- Ba3As2P [P-62m, hexagonal]: r2SCAN+rVV10 r2SCAN-BTE phonon thermal conductivity at room temperature, maximised over all directions 2.60 W m⁻¹ K⁻¹
- Cu2ZnGeSeS3 [Cm, monoclinic]: r2SCAN r2SCAN-BTE phonon thermal conductivity at room temperature, maximised over all directions 7.85 W m⁻¹ K⁻¹
- Tb3AlS6 [Cmc21]: r2SCAN+rVV10 r2SCAN-BTE phonon thermal conductivity at room temperature, maximised over all directions 4.22 W m⁻¹ K⁻¹
- Ge2Te3 [C2/m, monoclinic], temperature: 300: r2SCAN+rVV10 r2SCAN-BTE phonon thermal conductivity at room temperature, maximised over all directions 0.87 W m⁻¹ K⁻¹, average lattice thermal conductivity κ_L at room temperature without isotope scattering (Boltzmann transport equation, r2SCAN) 0.65 W m⁻¹ K⁻¹, four-phonon scattering rate of heat-carrying phonons normalized to their total rate at room temperature (Boltzmann equation, r2SCAN functional) 21.1 %, Λ at κ_cum/κ_L = 0.5 (r2SCAN phonon BTE, 300 K) 6.2 nm, BTE-calculated LTC along the a axis at room temperature using r2SCAN 0.71 W m⁻¹ K⁻¹, lattice thermal conductivity along the b axis at room temperature (BTE, r2SCAN) 0.87 W m⁻¹ K⁻¹
- defect chalcopyrite CdIn2Te4 [I-4]: r2SCAN+rVV10 r2SCAN-BTE phonon thermal conductivity at room temperature, maximised over all directions 2.84 W m⁻¹ K⁻¹
- ordered Hg0.2Cd0.8Te [I-4, tetragonal], temperature: 300: r2SCAN r2SCAN-BTE phonon thermal conductivity at room temperature, maximised over all directions 1.64 W m⁻¹ K⁻¹, average lattice thermal conductivity κ_L at room temperature without isotope scattering (Boltzmann transport equation, r2SCAN) 1.57 W m⁻¹ K⁻¹, four-phonon scattering rate of heat-carrying phonons normalized to their total rate at room temperature (Boltzmann equation, r2SCAN functional) 26.3 %, Λ at κ_cum/κ_L = 0.5 (r2SCAN phonon BTE, 300 K) 99.7 nm, BTE-calculated LTC along the a axis at room temperature using r2SCAN 1.64 W m⁻¹ K⁻¹, lattice thermal conductivity along the b axis at room temperature (BTE, r2SCAN) 1.64 W m⁻¹ K⁻¹
- Ho2SeS2 [Immm, orthorhombic]: r2SCAN r2SCAN-BTE phonon thermal conductivity at room temperature, maximised over all directions 7.81 W m⁻¹ K⁻¹
- Y2Te3 [Fddd]: r2SCAN+rVV10 r2SCAN-BTE phonon thermal conductivity at room temperature, maximised over all directions 3.12 W m⁻¹ K⁻¹
- Na2ZnGeO4 [Pc, monoclinic]: r2SCAN r2SCAN-BTE phonon thermal conductivity at room temperature, maximised over all directions 7.65 W m⁻¹ K⁻¹
- Ga8BiAs7 [F-43m, cubic]: r2SCAN r2SCAN-BTE phonon thermal conductivity at room temperature, maximised over all directions 18.41 W m⁻¹ K⁻¹
- pseudobrookite MgTi2O5: r2SCAN r2SCAN-BTE phonon thermal conductivity at room temperature, maximised over all directions 10.85 W m⁻¹ K⁻¹
- Be2Si2AsP3 [C2, monoclinic]: r2SCAN r2SCAN-BTE phonon thermal conductivity at room temperature, maximised over all directions 85.96 W m⁻¹ K⁻¹